Calculated properties

HSE06 run on CsRbIn2O2 (space group Cm) finished: computed band gap = 1.30 eV
HSE06 run on Ti₆O (space group No. 162), +2% uniaxial strain along [11-20], other dimensions held finished: computed band gap = 0.00 eV
LDA run on BiGaO₃ (space group No. 161), on the lattice of BiAlO3 finished: computed band gap = 2.91 eV
GW (G0W0@PBEsol) run on Ba4Se3SI4 (space group C2) finished: computed band gap = 2.35 eV
WC run on NaGeAs (space group No. 186) finished: computed band gap = 0.16 eV
PBEsol run on Sr₂N₂F (space group No. 15) finished: computed band gap = 0.00 eV
CAM-B3LYP run on RbIrS₂ (space group No. 166) finished: computed band gap = 5.14 eV
HSE06 run on Ta₂AlC (space group No. 166) finished: computed band gap = 0.00 eV; vs measured: Ta2AlC (211 MAX phase, P63/mmc): band gap 0 eV (a metal, no gap)
HSE06 run on InGeSb (space group No. 156) finished: computed band gap = 0.00 eV
HSE06 run on TaV₅Rh₂ (space group No. 115) finished: computed band gap = 0.00 eV
PBEsol run on CoSnGe (space group No. 216) finished: computed band gap = 0.00 eV
HISS run on Mg2AlSi (space group Amm2) finished: computed band gap = 0.00 eV
PBEsol run on CdHg2Cu2Te5 (space group R3m) finished: computed band gap = 0.00 eV
evGW@r²SCAN run on Ba₂ZrGeO₆ (space group No. 123) finished: computed band gap = 4.03 eV
BEEF-vdW run on fluorite-type PtAl2 (space group Fm-3m) finished: computed band gap = 0.00 eV; vs measured: band gap 0 eV (a metal, no gap)
DD-r²SCANH run on BeZnSe2 (space group I-42d) finished: computed band gap = 3.99 eV